Computed values

When a Cl_O center in monoclinic NaOH (1 out of 8) is calculated with HSE06 (remark: doubtful), the total spin moment per cell is 0.000 μ_B and the largest on-site spin moment is 0.000 μ_B.
When a V_Ti^0 center (site 1 of 3) in monoclinic Mo4Ti4C5 (Cm, monoclinic) (26-atom supercell) is calculated with PBE, the avg. 1NN radial relaxation around the defect (+ outward, − inward) is -0.026 angstrom and the maximum host-atom displacement Δr_max is 0.100 angstrom.